Simulation summary

Crystal	Symmetry	experiment	Functional	Remark	Result
FeGa2(PO4)3	#63	-	r2SCAN+U	-	maximum local magnetic moment 3.99 Bohr magnetons; volume magnetization μ0M 0.00 T; energy by which FM order is favored over the best competing order -4 meV per magnetic atom
LiMg4Cu4Ge4	#215	-	r2SCAN+rVV10	-	enthalpy of formation -0.18 eV atom⁻¹
β-triberyllium dinitride	-	formation enthalpy -571.1 kJ/mol (hexagonal, 298.15 K)	r2SCAN+rVV10	-	enthalpy of formation -1.23 eV atom⁻¹
Sr5Mg4NiMn6Pt4O30	C2/m	-	r2SCAN	the magnetic order is undecided	magnetization M 0.08 μ_B/atom